Computed values

- PbSnTe3 in Pnma: r2SCAN+rVV10 atomic volume 33.6 Å3/atom
- orthorhombic MnAg5In2 in No. 25: r2SCAN atomic volume 18.2 Å3/atom